Relaxed structures from a DFT study of As on Si's site at the C core of the basal 90° Shockley partial in SiC (P63mc)

They can include metastable forms and reference structures, such as a clean host or a free molecule. Learned potentials proposed many of the starting structures, and made any amorphous part.

The defect in the dipole's cell (AsC448Si447, charge -1), relaxed in r2SCAN:
896
Lattice="19.5304 -20.1947 -1.4829 17.7455 20.1947 1.5496 0 0 12.3107" pbc="T T T"
Si 5.338 -2.235 -0.077
C 19.094 -17.972 -0.023
Si 20.892 -17.348 -0.019
C 20.978 -15.453 0.001
C 15.686 -15.426 -0.009
Si 17.459 -14.803 -0.001
Si 22.771 -14.828 0.009
C 17.498 -12.91 0.017
C 22.812 -12.922 0.029
Si 15.736 -12.277 0.016
Si 21.04 -12.288 0.027
Si 26.385 -12.315 0.048
C 10.43 -10.411 0.024
C 15.738 -10.4 0.032
C 21.053 -10.393 0.042
Si 13.965 -9.778 0.031
Si 19.273 -9.762 0.041
C 8.652 -7.94 0.011
C 13.947 -7.904 0.046
Si 10.426 -7.341 0.039
C 31.812 -5.321 0.03
Si 6.953 -4.812 -0.016
Si 28.181 -4.578 0.037
C 7.035 -2.923 -0.049
C 33.732 -2.815 0
C 28.172 -2.604 0.002
Si 31.965 -2.152 -0.018
C 26.398 -10.397 0.053
Si 24.619 -9.749 0.051
C 19.255 -7.867 0.056
C 24.618 -7.832 0.064
C 29.973 -7.829 0.052
Si 15.704 -7.263 0.053
Si 21.026 -7.232 0.063
Si 26.401 -7.18 0.066
C 10.424 -5.494 0.059
C 15.661 -5.388 0.07
C 20.977 -5.342 0.082
C 26.387 -5.258 0.08
Si 12.169 -4.823 0.067
Si 17.405 -4.732 0.079
Si 22.744 -4.694 0.091
C 12.14 -2.974 0.094
C 17.305 -2.844 0.097
C 22.632 -2.801 0.12
Si 10.394 -2.388 0.09
Si 15.509 -2.228 0.105
Si 20.804 -2.189 0.11
Si 26.23 -2.076 0.13
C 10.287 -0.608 0.125
C 15.323 -0.347 0.104
C 20.592 -0.306 0.129
Si 18.783 0.317 0.114
Si 13.476 0.228 0.167
Si 24.053 0.37 0.19
C 25.847 -0.22 0.298
C 29.619 -0.196 1.304
C 7.995 -0.401 1.429
C 2.897 -0.318 1.434
Si 4.719 0.29 1.401
Si 31.408 0.385 1.429
Si 18.238 -17.335 1.517
C 23.647 -15.47 1.547
C 18.324 -15.443 1.535
Si 14.831 -14.777 1.532
Si 20.106 -14.814 1.543
Si 7.775 -7.327 1.543
C 7.79 -5.467 1.531
C 4.43 -2.868 1.471
C 30.998 -2.762 1.533
Si 7.883 -2.308 1.502
Si 2.703 -2.213 1.469
Si 34.665 -2.188 1.533
Si 29.209 -2.053 1.502
C 34.87 -0.294 1.497
Si 36.672 0.331 1.512
C 4.917 2.183 1.456
C 31.583 2.274 1.502
Si 6.756 2.768 1.462
Si 33.356 2.881 1.518
Si 28.166 3.023 1.526
C 6.807 4.679 1.504
C 28.178 4.871 1.542
Si 29.947 5.453 1.541
C 12.205 9.77 1.549
Si 10.429 10.433 1.543
C 15.8 12.304 1.533
C 21.106 12.291 1.541
Si 17.585 12.929 1.532
Si 22.88 12.903 1.543
Si 12.242 12.969 1.53
C 17.643 14.822 1.514
C 22.921 14.784 1.525
Si 14.098 15.481 1.508
Si 19.435 15.452 1.512
C 19.548 17.348 1.485
Si 17.805 17.994 1.482
C 14.856 -12.895 1.552
C 20.149 -12.915 1.561
C 25.484 -12.942 1.582
Si 13.091 -12.269 1.552
Si 18.382 -12.284 1.56
Si 23.709 -12.295 1.573
C 13.089 -10.405 1.567
C 18.39 -10.397 1.576
C 23.725 -10.389 1.586
Si 11.315 -9.799 1.565
Si 16.615 -9.767 1.575
Si 21.942 -9.756 1.585
Si 27.291 -9.75 1.596
C 11.306 -7.939 1.575
C 16.594 -7.881 1.591
C 21.932 -7.853 1.6
C 27.297 -7.821 1.602
Si 13.062 -7.296 1.589
Si 18.357 -7.245 1.598
Si 23.709 -7.211 1.606
Si 29.081 -7.174 1.59
C 13.035 -5.432 1.612
C 18.306 -5.361 1.617
C 23.671 -5.312 1.624
C 29.094 -5.239 1.577
Si 9.551 -4.864 1.588
Si 14.772 -4.76 1.615
Si 20.062 -4.716 1.624
Si 30.924 -4.663 1.566
Si 25.45 -4.647 1.629
C 9.567 -3.008 1.631
C 14.691 -2.892 1.64
C 19.951 -2.825 1.646
Si 12.909 -2.246 1.642
Si 18.14 -2.206 1.642
C 10.345 2.098 1.615
C 15.939 2.189 1.63
C 21.254 2.229 1.638
C 26.431 2.391 1.637
Si 12.262 2.664 1.62
Si 17.698 2.827 1.626
Si 22.989 2.878 1.641
C 12.202 4.614 1.59
C 17.614 4.719 1.603
C 22.923 4.763 1.608
Si 8.615 5.287 1.552
Si 14 5.294 1.592
Si 19.377 5.361 1.602
Si 24.664 5.435 1.595
C 8.63 7.219 1.552
C 13.981 7.217 1.573
C 19.339 7.256 1.582
C 24.644 7.305 1.578
C 29.954 7.321 1.56
Si 12.199 7.852 1.564
Si 17.556 7.873 1.576
Si 22.87 7.899 1.58
Si 28.18 7.927 1.563
C 17.55 9.767 1.558
C 22.859 9.772 1.566
Si 15.775 10.4 1.551
Si 21.092 10.402 1.559
Si 26.4 10.391 1.568
C 25.359 -2.747 1.666
Si 23.495 -2.157 1.664
C 12.756 -0.444 1.687
C 17.944 -0.322 1.655
C 23.229 -0.279 1.715
As 9.891 0.153 1.712
Si 16.119 0.29 1.66
Si 21.428 0.337 1.673
Si 26.627 0.546 1.879
Si 28.832 0.549 2.807
Si 7.222 0.247 2.936
C 6.992 -2.968 3.02
Si 5.3 -2.256 3.018
C 5.454 -0.356 2.984
C 32.232 -0.265 2.982
Si 2.048 0.319 2.985
Si 34.029 0.347 3.03
C 7.598 2.129 3.038
C 2.225 2.211 3.002
C 29.007 2.395 3.044
Si 4.038 2.826 3.004
Si 30.765 2.944 3.048
Si 5.92 5.336 3.046
Si 16.777 15.462 3.049
C 16.889 17.36 3.026
C 19.092 -17.972 3.056
Si 20.89 -17.347 3.063
C 20.976 -15.452 3.08
C 15.686 -15.426 3.068
Si 17.459 -14.803 3.076
Si 22.769 -14.826 3.089
C 17.498 -12.91 3.095
C 22.811 -12.92 3.108
Si 15.736 -12.277 3.094
Si 21.039 -12.287 3.104
Si 26.384 -12.313 3.128
C 10.429 -10.411 3.1
C 15.738 -10.4 3.11
C 21.053 -10.392 3.12
C 26.398 -10.396 3.132
Si 13.965 -9.778 3.109
Si 19.273 -9.762 3.118
Si 24.619 -9.748 3.129
C 8.651 -7.94 3.086
C 13.948 -7.904 3.125
C 19.256 -7.867 3.134
C 24.618 -7.831 3.142
C 29.973 -7.829 3.13
Si 10.422 -7.337 3.108
Si 15.703 -7.262 3.134
Si 21.026 -7.232 3.141
Si 26.401 -7.179 3.144
C 10.412 -5.484 3.126
C 31.812 -5.321 3.108
Si 6.934 -4.837 3.056
Si 12.147 -4.805 3.145
Si 28.182 -4.578 3.114
C 33.732 -2.815 3.078
C 28.173 -2.604 3.079
Si 31.965 -2.152 3.059
C 34.199 2.237 3.055
C 9.5 4.633 3.119
C 14.927 4.693 3.136
C 20.278 4.737 3.145
C 25.547 4.835 3.135
C 30.81 4.817 3.075
Si 11.308 5.274 3.12
Si 16.702 5.341 3.135
Si 22.031 5.383 3.142
Si 27.3 5.47 3.091
C 11.304 7.206 3.103
C 16.667 7.244 3.116
C 21.997 7.27 3.121
C 27.295 7.33 3.1
Si 9.527 7.859 3.092
Si 14.878 7.858 3.108
Si 20.22 7.884 3.117
Si 25.521 7.92 3.113
C 9.536 9.784 3.083
C 14.88 9.762 3.09
C 20.209 9.769 3.099
C 25.513 9.78 3.107
Si 13.104 10.408 3.085
Si 18.438 10.401 3.093
Si 23.742 10.397 3.101
C 13.126 12.323 3.071
C 18.459 12.298 3.074
C 23.746 12.272 3.086
Si 14.919 12.939 3.068
Si 20.236 12.921 3.075
C 14.974 14.837 3.05
C 20.289 14.81 3.056
Si 22.071 15.431 3.055
C 15.658 -5.385 3.155
C 20.977 -5.342 3.16
C 26.387 -5.258 3.157
Si 17.402 -4.73 3.159
Si 22.744 -4.694 3.169
C 12.088 -2.925 3.182
C 17.297 -2.841 3.181
C 22.632 -2.801 3.198
Si 10.323 -2.396 3.221
Si 15.496 -2.22 3.178
Si 20.804 -2.189 3.188
Si 26.231 -2.076 3.207
C 15.294 -0.34 3.221
C 20.592 -0.305 3.207
Si 13.417 0.236 3.191
Si 18.783 0.318 3.192
C 13.228 2.141 3.17
C 18.611 2.212 3.169
C 23.871 2.261 3.186
Si 9.469 2.713 3.159
Si 15.005 2.793 3.159
Si 20.359 2.849 3.17
Si 25.571 2.973 3.173
Si 24.055 0.37 3.267
C 25.849 -0.22 3.375
C 9.744 -0.597 3.602
C 8.221 -0.562 4.251
C 29.619 -0.196 4.381
C 2.868 -0.319 4.539
Si 4.667 0.299 4.525
Si 31.408 0.385 4.506
C 17.986 19.889 4.537
Si 18.237 -17.334 4.597
C 23.643 -15.464 4.63
C 18.323 -15.443 4.613
Si 14.831 -14.777 4.61
Si 20.105 -14.812 4.621
C 14.856 -12.895 4.629
C 20.149 -12.914 4.639
Si 13.091 -12.269 4.629
Si 18.381 -12.284 4.637
C 13.088 -10.405 4.644
Si 11.314 -9.798 4.64
C 11.303 -7.936 4.648
Si 7.769 -7.34 4.621
C 7.779 -5.486 4.608
Si 30.925 -4.663 4.643
C 4.415 -2.881 4.561
C 30.998 -2.762 4.611
Si 7.863 -2.397 4.553
Si 2.692 -2.216 4.558
Si 34.664 -2.189 4.612
Si 29.21 -2.053 4.579
C 34.869 -0.294 4.576
Si 36.67 0.33 4.594
C 4.896 2.192 4.552
C 31.583 2.273 4.58
Si 6.733 2.793 4.568
Si 33.356 2.88 4.596
Si 28.166 3.023 4.604
C 6.798 4.694 4.595
C 28.178 4.871 4.619
Si 8.611 5.294 4.646
Si 29.947 5.453 4.618
C 8.63 7.223 4.633
C 29.953 7.321 4.637
Si 12.201 7.853 4.641
Si 28.18 7.927 4.64
C 12.205 9.771 4.626
C 17.55 9.767 4.634
C 22.859 9.772 4.641
Si 10.429 10.433 4.62
Si 15.775 10.4 4.627
Si 21.09 10.399 4.636
Si 26.4 10.391 4.644
C 15.799 12.304 4.609
C 21.101 12.286 4.618
Si 17.584 12.928 4.609
Si 22.874 12.895 4.621
Si 12.242 12.97 4.607
C 17.642 14.821 4.592
C 22.907 14.77 4.603
Si 14.098 15.481 4.586
Si 19.433 15.451 4.591
C 19.545 17.348 4.566
Si 17.802 17.993 4.562
C 25.482 -12.938 4.663
Si 23.708 -12.292 4.653
C 18.39 -10.397 4.653
C 23.724 -10.388 4.664
Si 16.615 -9.767 4.653
Si 21.942 -9.755 4.662
Si 27.291 -9.748 4.674
C 16.595 -7.881 4.669
C 21.932 -7.852 4.677
C 27.297 -7.82 4.679
Si 13.058 -7.293 4.662
Si 18.357 -7.245 4.675
Si 23.71 -7.21 4.684
Si 29.081 -7.173 4.667
C 13.025 -5.423 4.683
C 18.306 -5.359 4.694
C 23.672 -5.312 4.702
C 29.094 -5.238 4.655
Si 9.545 -4.906 4.676
Si 14.759 -4.751 4.691
Si 20.062 -4.715 4.702
Si 25.45 -4.647 4.707
C 9.547 -3.078 4.736
C 14.66 -2.862 4.716
C 19.95 -2.824 4.724
C 25.36 -2.747 4.743
Si 12.869 -2.261 4.728
Si 18.14 -2.203 4.718
Si 23.496 -2.157 4.741
C 17.948 -0.318 4.735
Si 16.127 0.301 4.732
Si 21.431 0.338 4.749
C 10.49 2.093 4.702
C 15.941 2.196 4.705
C 21.255 2.23 4.714
C 26.431 2.391 4.714
Si 12.299 2.755 4.693
Si 17.701 2.832 4.701
Si 22.99 2.878 4.717
C 12.23 4.663 4.668
C 17.615 4.723 4.679
C 22.924 4.763 4.685
Si 14.015 5.319 4.668
Si 19.378 5.363 4.678
Si 24.665 5.435 4.672
C 13.989 7.23 4.651
C 19.339 7.257 4.658
C 24.644 7.306 4.655
Si 17.556 7.874 4.652
Si 22.87 7.899 4.656
C 12.563 -0.384 4.791
C 23.232 -0.279 4.792
Si 10.7 0.2 4.934
Si 26.627 0.546 4.957
Si 7.465 0.209 5.876
Si 28.832 0.549 5.884
C 5.588 -0.356 6.001
C 19.09 -17.971 6.136
Si 20.886 -17.344 6.143
C 15.685 -15.426 6.146
Si 6.934 -4.85 6.138
C 6.998 -2.981 6.103
Si 5.321 -2.253 6.085
Si 31.965 -2.152 6.137
C 32.231 -0.265 6.06
Si 2.037 0.322 6.077
Si 34.028 0.347 6.109
C 7.665 2.112 6.073
C 2.219 2.215 6.087
C 34.198 2.237 6.134
C 29.007 2.395 6.121
Si 4.031 2.834 6.09
Si 30.765 2.944 6.126
Si 5.917 5.343 6.131
C 13.126 12.324 6.148
Si 14.919 12.939 6.146
C 14.974 14.837 6.128
C 20.284 14.805 6.135
Si 22.065 15.421 6.137
Si 16.776 15.462 6.127
C 16.888 17.36 6.106
C 20.974 -15.449 6.159
Si 17.459 -14.802 6.154
Si 22.766 -14.823 6.168
C 17.498 -12.91 6.173
C 22.81 -12.918 6.187
Si 15.735 -12.276 6.171
Si 21.038 -12.286 6.183
Si 26.386 -12.312 6.206
C 10.43 -10.412 6.177
C 15.737 -10.399 6.187
C 21.052 -10.392 6.197
C 26.399 -10.395 6.21
Si 13.964 -9.778 6.185
Si 19.273 -9.761 6.196
Si 24.619 -9.748 6.207
C 8.65 -7.946 6.165
C 13.946 -7.902 6.199
C 19.256 -7.867 6.211
C 24.618 -7.831 6.22
C 29.973 -7.827 6.207
Si 10.424 -7.35 6.19
Si 15.701 -7.259 6.208
Si 21.027 -7.232 6.218
Si 26.401 -7.179 6.222
C 10.417 -5.504 6.21
C 15.654 -5.378 6.227
C 20.978 -5.342 6.237
C 26.388 -5.258 6.235
C 31.812 -5.32 6.186
Si 12.146 -4.815 6.226
Si 17.401 -4.729 6.234
Si 22.745 -4.694 6.246
Si 28.182 -4.578 6.192
C 33.732 -2.815 6.156
C 28.173 -2.604 6.157
C 13.246 2.166 6.244
C 18.615 2.215 6.244
Si 9.537 2.689 6.214
Si 15.022 2.81 6.237
Si 20.362 2.852 6.247
C 9.52 4.627 6.192
C 14.935 4.705 6.213
C 20.279 4.739 6.222
C 25.546 4.835 6.213
C 30.81 4.816 6.152
Si 11.317 5.289 6.2
Si 16.709 5.348 6.213
Si 22.032 5.384 6.219
Si 27.301 5.47 6.169
C 11.307 7.216 6.182
C 16.671 7.248 6.194
C 21.998 7.271 6.198
C 27.295 7.33 6.177
Si 9.528 7.864 6.171
Si 14.883 7.865 6.186
Si 20.22 7.884 6.194
Si 25.521 7.919 6.19
C 9.536 9.788 6.161
C 14.881 9.767 6.169
C 20.208 9.768 6.177
C 25.513 9.779 6.184
Si 13.104 10.41 6.162
Si 18.438 10.401 6.17
Si 23.739 10.392 6.179
C 18.456 12.297 6.152
C 23.741 12.264 6.164
Si 20.233 12.917 6.153
C 12.089 -2.934 6.265
C 17.292 -2.838 6.253
C 22.634 -2.801 6.274
Si 10.324 -2.402 6.299
Si 15.492 -2.221 6.253
Si 20.807 -2.188 6.264
Si 26.231 -2.076 6.285
C 15.271 -0.337 6.274
C 20.599 -0.304 6.283
Si 13.434 0.27 6.299
Si 18.794 0.321 6.264
Si 24.055 0.37 6.345
C 23.87 2.261 6.263
Si 25.571 2.973 6.251
C 25.849 -0.22 6.453
C 9.9 -0.567 6.593
C 8.311 -0.553 7.286
C 29.618 -0.196 7.459
C 4.431 -2.873 7.634
Si 7.898 -2.385 7.618
Si 2.707 -2.214 7.631
C 2.916 -0.317 7.598
Si 4.748 0.295 7.566
Si 31.407 0.385 7.584
C 4.924 2.188 7.614
Si 6.77 2.769 7.621
Si 17.799 17.993 7.644
C 17.98 19.889 7.624
Si 18.235 -17.333 7.675
C 23.648 -15.469 7.701
C 18.322 -15.442 7.692
Si 14.831 -14.777 7.688
Si 20.104 -14.811 7.699
C 14.856 -12.896 7.707
C 20.148 -12.913 7.717
C 25.484 -12.943 7.737
Si 13.091 -12.271 7.707
Si 18.381 -12.283 7.715
Si 23.709 -12.294 7.729
C 13.089 -10.407 7.721
C 18.389 -10.396 7.731
C 23.725 -10.389 7.742
Si 11.315 -9.803 7.719
Si 16.615 -9.766 7.729
Si 21.943 -9.755 7.74
C 11.307 -7.945 7.728
C 16.594 -7.879 7.744
Si 7.771 -7.343 7.7
Si 13.06 -7.297 7.74
Si 29.081 -7.173 7.746
C 7.784 -5.489 7.688
C 29.094 -5.238 7.733
Si 30.925 -4.663 7.721
C 30.998 -2.762 7.689
Si 34.663 -2.188 7.691
Si 29.209 -2.053 7.657
C 34.866 -0.294 7.656
Si 36.666 0.332 7.676
C 31.582 2.274 7.657
Si 33.355 2.881 7.674
Si 28.165 3.022 7.681
C 6.812 4.681 7.662
C 12.238 4.671 7.745
C 28.178 4.87 7.697
Si 8.623 5.287 7.716
Si 14.022 5.326 7.747
Si 29.947 5.452 7.696
C 8.632 7.221 7.708
C 13.992 7.236 7.728
C 19.341 7.258 7.737
C 24.645 7.305 7.733
C 29.954 7.321 7.715
Si 12.203 7.859 7.719
Si 17.559 7.876 7.731
Si 22.87 7.898 7.735
Si 28.18 7.926 7.717
C 12.206 9.775 7.704
C 17.551 9.768 7.713
C 22.858 9.77 7.72
Si 10.43 10.436 7.698
Si 15.776 10.402 7.706
Si 21.089 10.398 7.714
Si 26.399 10.387 7.723
C 15.799 12.305 7.688
C 21.1 12.284 7.696
Si 17.583 12.928 7.688
Si 22.872 12.89 7.699
Si 12.242 12.97 7.685
C 17.641 14.821 7.671
C 22.906 14.764 7.682
Si 19.431 15.449 7.671
Si 14.098 15.481 7.664
C 19.541 17.346 7.65
Si 27.292 -9.747 7.751
C 21.932 -7.852 7.755
C 27.298 -7.819 7.757
Si 18.357 -7.245 7.751
Si 23.71 -7.21 7.761
C 13.03 -5.428 7.759
C 18.307 -5.359 7.769
C 23.672 -5.312 7.779
Si 9.551 -4.912 7.753
Si 14.763 -4.754 7.769
Si 20.063 -4.716 7.778
Si 25.45 -4.647 7.784
C 9.566 -3.084 7.811
C 14.67 -2.864 7.792
C 19.952 -2.824 7.798
C 25.36 -2.747 7.821
Si 12.885 -2.261 7.808
Si 18.143 -2.204 7.791
Si 23.497 -2.157 7.818
C 17.952 -0.318 7.797
Si 16.14 0.305 7.795
Si 21.433 0.338 7.826
C 10.517 2.087 7.784
C 15.951 2.2 7.778
C 21.255 2.23 7.792
C 26.431 2.391 7.792
Si 12.315 2.764 7.777
Si 17.708 2.835 7.778
Si 22.99 2.879 7.796
C 17.619 4.726 7.757
C 22.923 4.763 7.763
Si 19.381 5.365 7.757
Si 24.665 5.435 7.75
C 12.611 -0.376 7.869
C 23.233 -0.279 7.87
Si 10.732 0.183 8.021
Si 26.626 0.546 8.035
Si 7.513 0.208 8.949
Si 28.831 0.549 8.963
C 5.623 -0.354 9.071
C 32.23 -0.265 9.138
Si 2.063 0.321 9.141
C 7.687 2.11 9.142
C 19.093 -17.971 9.21
Si 20.892 -17.345 9.215
C 20.977 -15.451 9.235
C 15.685 -15.426 9.224
Si 17.459 -14.802 9.232
Si 22.77 -14.827 9.242
Si 15.736 -12.277 9.249
C 8.651 -7.944 9.245
Si 6.944 -4.837 9.215
C 7.022 -2.964 9.177
C 33.731 -2.815 9.234
C 28.172 -2.604 9.235
Si 5.341 -2.247 9.158
Si 31.964 -2.152 9.215
Si 34.026 0.347 9.187
C 2.228 2.214 9.157
C 34.197 2.238 9.212
C 29.007 2.395 9.199
Si 4.045 2.827 9.156
Si 30.765 2.944 9.204
C 30.81 4.816 9.23
Si 5.923 5.334 9.2
Si 27.301 5.47 9.247
Si 9.53 7.865 9.246
C 9.537 9.788 9.238
C 14.882 9.768 9.248
Si 13.105 10.411 9.241
Si 18.438 10.401 9.249
C 13.126 12.324 9.227
C 18.457 12.297 9.231
C 23.742 12.263 9.242
Si 14.919 12.939 9.224
Si 20.235 12.919 9.231
C 14.974 14.836 9.207
C 20.288 14.807 9.213
Si 22.071 15.425 9.214
Si 16.776 15.461 9.206
C 16.887 17.359 9.186
C 17.498 -12.91 9.251
C 22.811 -12.921 9.263
Si 21.039 -12.287 9.26
Si 26.386 -12.313 9.281
C 10.43 -10.412 9.257
C 15.738 -10.4 9.264
C 21.053 -10.392 9.275
C 26.398 -10.396 9.287
Si 13.965 -9.78 9.263
Si 19.273 -9.762 9.273
Si 24.619 -9.748 9.284
C 13.948 -7.906 9.276
C 19.256 -7.867 9.288
C 24.618 -7.831 9.297
C 29.973 -7.828 9.285
Si 10.427 -7.353 9.268
Si 15.703 -7.261 9.285
Si 21.026 -7.232 9.296
Si 26.401 -7.179 9.3
C 10.424 -5.511 9.285
C 15.659 -5.382 9.302
C 20.978 -5.342 9.314
C 26.387 -5.258 9.313
C 31.812 -5.321 9.264
Si 12.153 -4.82 9.304
Si 17.405 -4.731 9.31
Si 22.745 -4.694 9.324
Si 28.182 -4.578 9.27
C 12.107 -2.941 9.336
C 17.304 -2.841 9.327
Si 15.511 -2.223 9.329
Si 20.806 -2.188 9.341
C 15.324 -0.338 9.331
Si 18.79 0.32 9.34
C 13.267 2.171 9.318
C 18.612 2.213 9.323
C 23.87 2.261 9.342
Si 9.56 2.69 9.283
Si 15.033 2.815 9.315
Si 20.36 2.851 9.326
Si 25.571 2.973 9.329
C 9.527 4.629 9.265
C 14.942 4.71 9.291
C 20.278 4.738 9.301
C 25.546 4.835 9.291
Si 11.322 5.293 9.277
Si 16.713 5.35 9.291
Si 22.032 5.384 9.298
C 11.309 7.219 9.26
C 16.673 7.25 9.272
C 21.998 7.27 9.277
C 27.296 7.33 9.255
Si 14.885 7.867 9.265
Si 20.22 7.884 9.274
Si 25.521 7.918 9.269
C 20.208 9.768 9.256
C 25.513 9.778 9.263
Si 23.74 10.391 9.258
C 22.633 -2.801 9.352
Si 10.346 -2.399 9.371
Si 26.23 -2.076 9.363
C 20.596 -0.305 9.358
Si 13.513 0.273 9.358
Si 24.054 0.37 9.424
C 25.848 -0.22 9.531
C 9.958 -0.56 9.65
C 8.337 -0.539 10.386
C 29.618 -0.196 10.538
Si 4.761 0.293 10.637
C 4.44 -2.869 10.706
Si 7.928 -2.365 10.699
Si 2.713 -2.212 10.704
Si 29.209 -2.052 10.735
C 2.923 -0.317 10.669
C 34.87 -0.294 10.73
Si 36.672 0.332 10.746
Si 31.406 0.385 10.662
C 4.928 2.186 10.684
C 31.582 2.274 10.735
Si 6.769 2.764 10.685
C 6.812 4.678 10.733
C 17.643 14.822 10.748
Si 14.097 15.481 10.742
Si 19.435 15.452 10.747
C 19.549 17.348 10.724
Si 17.805 17.994 10.719
C 17.995 19.89 10.693
Si 18.238 -17.334 10.75
C 23.649 -15.471 10.777
C 18.323 -15.443 10.769
Si 14.831 -14.777 10.766
Si 20.106 -14.813 10.776
C 14.856 -12.895 10.785
C 20.149 -12.915 10.795
C 25.485 -12.945 10.813
Si 13.091 -12.27 10.785
Si 18.382 -12.284 10.793
Si 23.71 -12.296 10.806
C 13.089 -10.406 10.799
C 18.39 -10.397 10.808
C 23.725 -10.39 10.819
Si 11.315 -9.801 10.799
Si 16.615 -9.767 10.807
Si 21.943 -9.756 10.818
Si 27.291 -9.749 10.828
C 11.306 -7.941 10.809
C 16.595 -7.881 10.822
C 21.932 -7.853 10.833
C 27.297 -7.82 10.835
Si 7.771 -7.335 10.779
Si 13.063 -7.3 10.817
Si 18.357 -7.246 10.829
Si 23.709 -7.211 10.839
Si 29.081 -7.174 10.823
C 7.786 -5.478 10.767
C 13.038 -5.438 10.833
C 18.307 -5.361 10.847
C 29.094 -5.239 10.811
Si 9.559 -4.911 10.824
Si 14.77 -4.758 10.846
Si 30.924 -4.663 10.799
C 30.997 -2.762 10.767
Si 34.665 -2.188 10.767
Si 33.355 2.881 10.752
Si 28.165 3.022 10.759
C 12.245 4.674 10.822
C 17.616 4.723 10.837
C 22.923 4.763 10.841
C 28.178 4.871 10.775
Si 8.62 5.293 10.782
Si 14.024 5.326 10.825
Si 19.379 5.363 10.836
Si 24.664 5.435 10.829
Si 29.947 5.453 10.774
C 8.631 7.224 10.782
C 13.993 7.235 10.805
C 19.34 7.257 10.816
C 24.644 7.305 10.811
C 29.954 7.321 10.793
Si 12.204 7.856 10.798
Si 17.557 7.875 10.81
Si 22.87 7.898 10.813
Si 28.18 7.926 10.796
C 12.206 9.773 10.783
C 17.551 9.768 10.792
C 22.858 9.77 10.799
Si 10.43 10.434 10.776
Si 15.775 10.401 10.785
Si 21.091 10.4 10.792
Si 26.399 10.388 10.802
C 15.799 12.305 10.767
C 21.103 12.286 10.774
Si 17.585 12.928 10.766
Si 22.876 12.895 10.776
Si 12.242 12.97 10.763
C 22.914 14.771 10.758
C 23.671 -5.312 10.857
Si 20.063 -4.716 10.856
Si 25.45 -4.647 10.862
C 9.582 -3.096 10.869
C 14.692 -2.873 10.864
C 19.953 -2.825 10.877
C 25.359 -2.747 10.899
Si 12.914 -2.268 10.878
Si 18.145 -2.206 10.871
Si 23.495 -2.157 10.896
C 12.731 -0.382 10.881
C 17.957 -0.321 10.877
C 23.229 -0.279 10.948
Si 16.144 0.297 10.881
Si 21.428 0.337 10.905
C 10.541 2.1 10.851
C 15.945 2.194 10.861
C 21.253 2.229 10.871
C 26.431 2.391 10.87
Si 12.325 2.77 10.853
Si 17.703 2.831 10.86
Si 22.989 2.878 10.874
Si 10.92 0.201 11.009
Si 26.626 0.546 11.113
Si 28.831 0.549 12.041
Si 7.534 0.213 12.072
C 5.608 -0.35 12.155
C 32.232 -0.265 12.215
Si 2.057 0.32 12.21
C 7.671 2.122 12.214
C 2.229 2.213 12.232
Si 4.046 2.824 12.229
Si 34.029 0.347 12.263
C 34.199 2.237 12.289
C 29.007 2.396 12.277
Si 9.51 2.714 12.313
Si 30.765 2.944 12.281
C 9.515 4.639 12.33
C 30.81 4.817 12.308
Si 5.924 5.332 12.274
Si 27.3 5.47 12.325
C 11.308 7.211 12.338
C 27.296 7.33 12.333
Si 9.529 7.86 12.324
Si 14.88 7.86 12.345
Si 25.521 7.919 12.347
C 9.536 9.785 12.315
C 14.88 9.764 12.327
C 20.209 9.769 12.334
C 25.513 9.779 12.342
Si 13.104 10.409 12.32
Si 18.439 10.402 12.327
Si 23.741 10.394 12.335
C 13.126 12.323 12.304
C 18.46 12.298 12.308
C 23.743 12.268 12.32
Si 14.919 12.939 12.302
Si 20.238 12.921 12.309
C 14.974 14.837 12.284
C 20.292 14.809 12.29
Si 22.076 15.431 12.289
Si 16.777 15.462 12.282
C 16.889 17.36 12.26
C 13.239 2.14 12.403
C 18.61 2.211 12.403
C 23.87 2.261 12.419
Si 15.011 2.794 12.4
Si 20.358 2.849 12.405
Si 25.57 2.973 12.406
C 14.931 4.695 12.37
C 20.278 4.737 12.379
C 25.546 4.835 12.368
Si 11.315 5.28 12.352
Si 16.704 5.342 12.372
Si 22.031 5.383 12.376
C 16.669 7.245 12.351
C 21.997 7.27 12.355
Si 20.22 7.884 12.352
C 17.992 19.89 13.767
